With GGA-PBEsol, we obtain for the band of the bend of OH bonded to Si (mixed with the Si-O stretch of OH bonded to Si; motion of the slab's own bonds; 2 modes per cell) at the reacting site before the step O-HfI3* + H2O → O-HfI2(OH)* + HI (earlier: HfI4 binds at O-H and loses I as HI) on hydroxylated (101) face of α-cristobalite SiO2 with 4.9 OH nm⁻² present as single silanols (1.6 nm² cell) (remark: not checked against measurements; rough, from few k-points) an infrared intensity (per cell, summed over both in-plane directions) of 560 km/mol.

With GGA-PBEsol, we obtain for the band of the antisymmetric N-H stretch of weakly hydrogen-bonded NH2 bonded to Hf and Si (one mode per cell) at the reacting site before the step N-Hf(NH2)(NEtMe)2* + NH3 → N-Hf(NH2)2(NEtMe)* + HNEtMe (earlier: Hf(NEtMe)4 binds at N-H and loses NEtMe as HNEtMe, then NH3 replaces the grafted group's NEtMe with NH2, releasing HNEtMe) on β-Si3N4(0001) functionalized with NH2 at 6.0/nm² and NH at 6.0/nm² (1.5 nm² cell) (remark: not checked against measurements) an infrared intensity (per cell, field normal to the surface) of 0.3 km/mol.

With GGA-PBEsol, we obtain for the band of the antisymmetric Hf-N stretch of N bonded to two C and Hf (mixed with the N-C stretch of CH2 bonded to C and N; rock of CH3 bonded to N; one mode per cell) at the reacting site after the step O-H* + Hf(NEtMe)4 → O-Hf(NEtMe)3* + HNEtMe on Ge(100)-(2×1):H,OH (one of each per dimer, OH at the same end of every dimer in a row) (1.3 nm² cell) (remark: not checked against measurements; the product may have lower forms) an infrared intensity (per cell, field normal to the surface) of 0.5 km/mol.

Calculations on the band of the skeletal bend at C bonded to three C and Ru (mixed with the skeletal bend at Ru bonded to five C and two Si; the lower in wavenumber of 2 such; one mode per cell) at the reacting site after the step Si-H* + Ru(EtCp)(dmpd) → Si-Ru(EtCp)* + Hdmpd (dmpd = 2,4-dimethylpentadienyl) on Si(100)-(2×1) with the dangling bond of each dimer atom saturated by H (1.2 nm² cell) with GGA-PBEsol (remark: not checked against measurements; the product may have lower forms; rough, from few k-points) yield an infrared intensity (per cell, summed over both in-plane directions) of 6.3 km/mol.

Calculations on the band of the C-N stretch of NH bonded to C and Si (mixed with the rock of CH3 bonded to C; Si-N stretch of NH bonded to C and Si; one mode per cell) at the reacting site before the step O-H* + O-SiH2(NHtBu)* → (O)2SiH2* + tBuNH2 (earlier: SiH2(NHtBu)2 binds at O-H and loses NHtBu as tBuNH2) on amorphous InGaZnO4 with 6.9 OH per nm² (1.2 nm² cell) with GGA-PBEsol (remark: not checked against measurements; one small patch, and a learned potential made the glass; rough, from few k-points) yield an infrared intensity (per cell, summed over both in-plane directions) of 96 km/mol.